monoclinic C14H19ClO (P21/m, no. 11) / r2SCAN+rVV10 shifted to the HSE06 gap / index of refraction for b-polarized light (589 nm): 1.56 / principal index of refraction at λ = 589 nm with vibration direction 39° from c: 1.74 / index of refraction at 28° to the a-axis for a wavelength of 589 nm: 1.89
monoclinic Ba2ReF8 (C2/m, no. 12) / r2SCAN shifted to the HSE06 gap / index of refraction for b-polarized light (589 nm): 1.50 / n(589 nm) nearly ⊥ ab: 1.52 / index of refraction at 3° to the a-axis for a wavelength of 589 nm: 1.54
trigonal Ac2HgO2S2 (P-3m1, no. 164) / r2SCAN+rVV10 shifted to the HSE06 gap / ordinary refractive index at 589 nm: 2.04 / refractive index n_c at 589 nm: 2.47
orthorhombic Cs4LiNp3O12 (Immm, no. 71) / r2SCAN shifted to the HSE06 gap / refractive index along the a axis at 589 nm: 2.04 / index of refraction for b-polarized light (589 nm): 2.02 / refractive index n_c at 589 nm: 2.01
orthorhombic Na2CuAlP2 (Ibam, no. 72) / r2SCAN shifted to the HSE06 gap / refractive index along the a axis at 589 nm: 3.15 / index of refraction for b-polarized light (589 nm): 3.00 / refractive index n_c at 589 nm: 3.34
monoclinic CsUO3F (P21/m, no. 11) / r2SCAN shifted to the HSE06 gap with spin–orbit coupling / principal index of refraction at λ = 589 nm with vibration direction 51° from c: 1.80 / index of refraction at 30° to the a-axis for a wavelength of 589 nm: 1.90 / index of refraction for b-polarized light (589 nm): 1.92
triclinic CdC2O2N2H6I2 (P-1, no. 2) / r2SCAN+rVV10 shifted to the HSE06 gap / principal index of refraction at λ = 589 nm with vibration direction 34° from c: 1.82 / principal index of refraction at λ = 589 nm with vibration direction 56° from c: 1.85 / n(589 nm) at 43° from the b axis: 1.94
K6Tl2Sb3 (C2/c) / r2SCAN+rVV10 shifted to the HSE06 gap / refractive index at 589 nm normal to the ab plane: 3.17 / refractive index along the a axis at 589 nm: 3.37 / index of refraction for b-polarized light (589 nm): 4.39
tetragonal Ba8As5F (I-4, no. 82) / r2SCAN+rVV10 shifted to the HSE06 gap / ordinary refractive index at 589 nm: 3.61 / refractive index n_c at 589 nm: 3.63
triclinic Gd2MoO3(SeO3)3 (P-1, no. 2) / r2SCAN shifted to the HSE06 gap / index of refraction at 36° to the a-axis for a wavelength of 589 nm: 2.02 / n(589 nm) nearly ⊥ ab: 2.10 / n(589 nm) at 40° from the b axis: 2.19
TlBiVBr6 (P-31c) / r2SCAN+U+rVV10 shifted to the HSE06 gap / ordinary refractive index at 589 nm: 2.22 / refractive index n_c at 589 nm: 2.17
C16H16BFeP (P-1) / r2SCAN+rVV10 shifted to the HSE06 gap / n(589 nm) at 14° from the b axis: 1.73 / principal index of refraction at λ = 589 nm with vibration direction 43° from c: 1.86 / index of refraction at 37° to the a-axis for a wavelength of 589 nm: 1.93